DFT results

* monoclinic GaHgAgSe3 (C2): r²SCAN+rVV10 average electron effective mass 0.17 m_e
* trigonal caesium silver bismuth chloride (Cs2AgBiCl6) (P-3m1): r²SCAN, of the electrons alone linear birefringence 0.065, RI 1.805